Computed values

When As1 Ca15 Hf15 La1 O48 (#1) is calculated with DFT (r2SCAN), the calculated density is 6.90 g cm⁻³, the formation energy with respect to competing phases is 27 meV atom⁻¹ and the E<sub>coh</sub> per atom is 6.94 eV/atom. When C6 Ta2 Ti3 V4 (#12) is calculated with DFT (r2SCAN), the calculated density is 7.71 g cm⁻³, the formation energy with respect to competing phases is 21 meV atom⁻¹, the E<sub>coh</sub> per atom is 7.05 eV/atom and the electronic DOS g(E<sub>F</sub>) is 0.26 per eV per atom. We ran DFT (r2SCAN) on Si1 Te3 Y4 (#65) and found that its calculated density is 5.58 g cm⁻³, its formation energy with respect to competing phases is 9 meV atom⁻¹, its E<sub>coh</sub> per atom is 4.97 eV/atom and its electronic DOS g(E<sub>F</sub>) is 0.40 per eV per atom. Measurements on S3 Sn2 (ottemannite, Pnma) find a density of 4.87 g/cm³ (synthetic). We ran r2SCAN+rVV10 on S3 Sn2 (#148) and found that its calculated density is 4.43 g cm⁻³, its formation energy with respect to competing phases is 106 meV atom⁻¹ and its E<sub>coh</sub> per atom is 3.65 eV/atom. When Al1 C1 N1 Si1 (#156) is calculated with DFT (r2SCAN), the calculated density is 3.24 g cm⁻³, the formation energy with respect to competing phases is 38 meV atom⁻¹ and the E<sub>coh</sub> per atom is 6.09 eV/atom. We ran r2SCAN+rVV10 on In2 S1 Se2 (#166) and found that its calculated density is 5.68 g cm⁻³, its formation energy with respect to competing phases is 34 meV atom⁻¹ and its E<sub>coh</sub> per atom is 3.41 eV/atom. We ran r2SCAN+rVV10 on LaBi6SbS12 (P21/m) and found that its calculated density is 6.33 g cm⁻³ and its E<sub>coh</sub> per atom is 3.65 eV/atom. When F2 Se4 Zn5 (#141) is calculated with r2SCAN+rVV10, the calculated density is 5.16 g cm⁻³, the formation energy with respect to competing phases is 29 meV atom⁻¹ and the E<sub>coh</sub> per atom is 3.20 eV/atom.